We ran r²SCAN on LiCoF4 in P2_1/c, no. 14 and found that its mass per unit volume is 3.69 g/cm3, its signed distance to the hull of all other phases (positive above) is -21 meV/atom and its cohesive energy per atom is 4.17 eV atom⁻¹.
We ran r2SCAN+U on Mn2Mo3O8 in P6_3mc, no. 186 and found that its mass per unit volume is 5.82 g/cm3 and its signed distance to the hull of all other phases (positive above) is 64 meV/atom. In the lab, it shows a density of 5.85 g/cm³ (X-ray lattice constants).
We ran r²SCAN on LiScCl3 in P-1 and found that its mass per unit volume is 2.37 g/cm3, its signed distance to the hull of all other phases (positive above) is 63 meV/atom and its cohesive energy per atom is 3.99 eV atom⁻¹.
We ran r2SCAN+rVV10 on NaV2HS2 in P4/mmm, no. 123 and found that its mass per unit volume is 3.32 g/cm3 and its cohesive energy per atom is 4.25 eV atom⁻¹.